r2SCAN gives LaNbGa (P4/nmm) a NN Nb–Ga separation of 2.80 Å and a NN La–Ga separation of 3.08 Å.